{"formula": "GaZrSrSb", "sg": "Amm2", "case": "(010) surface, 6.3 Å thick film", "xc": "DFT (PBE)", "WF [eV]": 3.32}
{"formula": "Sb2STe2", "sg": "R3m", "case": "As_Te (6-fold site), 1/14 substitution", "xc": "PBE+D3(BJ)", "ΔE_sub [eV]": 0.79}
{"formula": "o-silicon monophosphide", "case": "2D form, 2L", "xc": "HSE06@PBE", "ionisation energy [eV]": 5.79}
{"formula": "InBP2", "sg": "R3m", "xc": "PET-MAD-S 1.6 (machine-learned potential)", "elastic constant C44 [GPa]": 49.13}
{"formula": "IrSi (iridium monosilicide)", "case": "(100)-oriented film, ~8 Å thick, outermost Si replaced by Cu", "xc": "DFT (PBE)", "WF [eV]": 4.87}
{"formula": "trigonal tellurium", "case": "Br_Te, 1/27 substitution", "xc": "DFT (PBE)", "remark": "doubtful: it includes the strain energy of another functional's geometry", "ΔE_sub [eV]": -0.05}
{"formula": "VIr", "case": "(110)-oriented film, ≈8-Å-thick layer", "xc": "r2SCAN meta-GGA", "WF [eV]": 4.87}
{"formula": "thortveitite-type cadmium diarsenate", "sg": "C2/m", "case": "(110) surface, 5.5 Å thick film", "xc": "DFT (PBEsol)", "remark": "doubtful: the cell's symmetry or starting geometry may have kept it from a lower structure", "ionisation energy [eV]": 7.50}
{"formula": "Ga3As2P", "sg": "I-4m2", "case": "(100) surface, 6.0 Å film", "xc": "PBE0@PBE", "E_vac − E_CBM [eV]": 4.25}
{"formula": "lautite (CuAsS)", "sg": "Pnma", "case": "Co_Cu, 1/8 substitution", "xc": "DFT (PBE)", "ΔE_sub [eV]": 0.43}
{"formula": "PdAl2", "sg": "Fm-3m", "case": "(311) surface, 3.6 Å film", "xc": "DFT-LDA", "WF [eV]": 4.40}
{"formula": "W3Mo", "sg": "Immm", "case": "(010) surface, 8.9 Å film", "xc": "r2SCAN meta-GGA", "DOS near EF (about ±0.2 eV) [states/eV per atom]": 0.697}